Calculated properties

Formula, Space group, Case, Method, Remark, Result
C1 Ge6, "R3m, rhombohedral", "neutral germanium vacancy (site 8 of 12), 42-atom cell, C-rich growth conditions", r2SCAN meta-GGA, -, ΔEf 2.5 eV
RhPd2In6, P-3m1, "(11-20) surface, 8.9 Å film", MGGAC, doubtful, mean density of states in a window of roughly ±0.2 eV centred on EF 0.468 states/eV per atom
Cl6 Mn1 Tl1 V1, "P312, trigonal", -, DFT (PBEsol), -, c13 15.83 GPa; c33 21.90 GPa; c44 9.04 GPa; maximum spin magnetic moment on a single atom 4.340 μ_B; Poisson's ratio (Voigt–Reuss–Hill average) 0.319; polycrystalline P-wave velocity 3.080 km s⁻¹
CsAgZrF6, P312, "neutral O interstitial, 27-atom cell, from the pure elements", DFT-LDA, doubtful: it includes the strain energy of another functional's geometry, ΔEf 1.4 eV
Cu5 Ge2 Mn1, "Amm2, orthorhombic", -, PBEsol+DMFT, not the ground state, maximum long-time d-shell magnetic moment in the paramagnetic phase 3.154 μ_B; max. d-shell μ_inst 3.369 μ_B
ordered Hf0.5Ti0.5Ni, "R-3m, rhombohedral", "(11-20) surface, 6.2 Å thin film", DFT (PBEsol), -, mean density of states in a window of roughly ±0.2 eV centred on EF 1.143 states/eV per atom
Ba3SrTaNbO9, P3m1, -, vdW-DF-C09, doubtful, hole conductivity effective mass (directional harmonic mean) 1.732 m_e
double perovskite MgLa2GeO6, -, "substitutional copper impurity at the germanium site, 1-in-4 replacement", r2SCAN+rVV10, -, M_tot per cell 1 μ_B; maximum spin magnetic moment on a single atom 0.589 μ_B
Hf1 S1 Se5 Zr2, "P3m1, trigonal", "substitutional arsenic impurity at the selenium site (site 3 of 5), 1-in-20 replacement", HSE06+D3(BJ), -, theoretical gap between the highest occupied and lowest unoccupied levels 0.000 eV
Al4 La1 Lu3 O12, "Im-3m, cubic", -, MACE-MPA-0 (machine-learned potential), -, formation energy -3.3 eV atom⁻¹
molybdenum dinitride, "P-6m2, hexagonal", -, r2SCAN+SOC, -, volume per atom 9 Å³ per atom
YbPdZn, -, "(001) film, about 8 Å thick", LDA+SOC, -, work function 3.0 eV